DFT results

PdS2, free-standing 2D crystal by HSEsol → ionization energy 6.33 eV
rhombohedral Lu2Pt2BiSb (R3m, #160) by PET-OMAD-S (machine-learned potential) → volume per atom 23.2 Å^3/atom
SnSiO4 (C2221), neutral H interstitial, 24-atom cell by DFT (PBE) → net spin magnetization integrated over the cell 1 μ_B, maximum local spin moment 0.348 μ_B
Sn3GeSi2N8 (Pm), neutral N vacancy (site 4 of 8), 28-atom cell, from the pure elements by SevenNet-0 (machine-learned potential) → defect formation energy 0.95 eV
monoclinic In3Se2S (Cm, #8), free-standing 2D crystal, 2-layer slab by optB88-vdW → ionization energy 6.04 eV
Zr2In2CN3 (P4/mmm) by PET-OMat-S (machine-learned potential) → volume per atom 12.9 Å^3/atom
monoclinic FeTaSe4 (Cm, #8), free-standing 2D crystal, thickness 1 layer by PBE+D3(BJ) → workfunction 4.67 eV
monoclinic Si6ON7 (Pm, #6), mid pair by HSEsol → computed widest gap in the density of states around E_F 3.182 eV, computed highest occupied to lowest unoccupied eigenvalue gap 3.182 eV